First-principles data

DFT-r2SCAN gives vacancy-mediated rhenium diffusion in cubic RuTi in Pm-3m (on Ru's site, paired with a vacancy of Ru) (remark: not checked against measurements) a solute–vacancy binding energy (positive = attractive) of -0.04 eV.
RPBE on r2SCAN geometries gives vacancy-mediated rhodium diffusion in tetragonal tungsten disilicide in I4/mmm (on Si's site, paired with a vacancy of Si) (remark: not checked against measurements; may not be converged with the cell's size) a solute–vacancy binding energy (positive = attractive) of 0.25 eV.